Simulation summary

We ran HSE06 ΔSCF on r2SCAN geometries on a Zn atom (neighbours O at 1.95, 1.96 and 2.01 Å; H at 1.64 Å; nearest metal Ga at 2.83 Å; 1.64 Å from the defect) at interstitial H (charge -1; as H on metal; nearest metals Zn at 1.7 Å, Ga at 1.7 Å, Ga at 3.1 Å, In at 3.4 Å and In at 3.4 Å) in amorphous InGaZnO4 (remark: not checked against measurements; a learned potential made the glass; usually not the lowest form at this charge; includes a lasting rearrangement of the glass; without the cell's charged background, about 0.2 eV higher per unit of positive charge) and found that its Zn 2p chemical shift in binding energy, referenced to the average of all Zn sites in the defect-free film is 0.18 eV.